DFT results

According to ωB97M-V/SMD//B3LYP-D4, neutral Si–O bond hydrolysis in Si(OH)3–OSiH3 (SiO2 cluster model) in water (no further explicit waters, etchant at 1 mol/L, associative path) (remark: this method missed its lab check; the change with temperature is unreliable) has a Gibbs energy barrier at 80 °C (largest rise from the reactants or any minimum reached first) of 149.1 kJ/mol, a log10 of the Eyring rate per bond in s⁻¹ (80 °C, in pure water) of -9.2, a Gibbs energy barrier at 160 °C (largest rise from the reactants or any minimum reached first) of 158.0 kJ/mol and a log10 of the Eyring rate per bond in s⁻¹ (160 °C, in pure water) of -6.1.
At the r2SCAN+rVV10 level, the ligand transfer F* + TiCl4 → Cl* + TiFCl3, which hands Cl to a top Zn atom (originally bonded to 4 F and 1 O; already with 1 Cl in place of as many F) on F-terminated wurtzite ZnO(10-10) with 11.9 F/nm² (cell area 1.34 nm²) (remark: this method missed its lab check on barriers; no saddle was found; the barrier from the intact adsorbed state is unknown; the surface is metastable, as it has a lower form) shows an activation barrier (from the start of the path) of 0.00 eV and an overall barrier (largest rise from any state to a later one, desorption included) of 0.92 eV.
At the r2SCAN+rVV10 level, AlHMe2 adsorbed on bare Ir(111) (0.98 intact molecules per nm²) (remark: at best metastable, as a reacted form is lower in r2SCAN+rVV10) shows a deformation energy of the surface of 0.04 eV, a deformation energy of the adsorbate of 0.17 eV, an interaction energy of the deformed adsorbate and surface of -0.73 eV and a nonlocal dispersion term of the adsorption energy of -0.37 eV.
According to HSE06 hybrid DFT, B-for-S substitution in a freestanding 1T-phase HfS2 monolayer (remark: such values missed their lab check) has a transition level above valence band (+2/+1) of 0.77 eV, a transition level below conduction band (+2/+1) of 1.41 eV and a transition level relative to the vacuum level (+2/+1) of -6.29 eV.
According to HSE06 hybrid DFT, interstitial Ni (Ni_{i}) diffusion in monoclinic Ga2O3 (path: the lowest for long-range travel along one line, charge +2) (remark: not checked against measurements) has a migration barrier of 0.63 eV.
According to ωB97M-V//ωB97X-D3(BJ), the gas-phase dissociation SiMe2Ph⁺ → SiMe2⁺ + Ph (remark: not checked against measurements) has a dissociation energy at 0 K of 5.06 eV.
According to optB88-vdW//rev-vdW-DF2, the reaction TaCl5(g) + 3/2 Si3H8(g) → TaSi2(s) + 5/2 SiCl2(g) + 6 H2(g) (remark: this method missed its lab check, putting depositions too far uphill) has an electronic reaction energy of 2.01 eV, a reaction free energy with each gas at 1 bar (200 °C) of -1.61 eV, a reaction free energy with each gas at 1 bar (300 °C) of -2.29 eV and a reaction free energy with each gas at 1 bar (400 °C) of -2.97 eV.
According to HSE06 on r2SCAN+rVV10 geometries, Mg-doped zinc-blende ZnO (25% of cations replaced) (σ = 0, single SQS configuration, Zn36Mg12O48) (remark: not checked against measurements) has a highest filled level relative to the wurtzite phase's (aligned at the anions) of 0.03 eV and a lowest empty level relative to the wurtzite phase's (aligned at the anions) of -0.12 eV.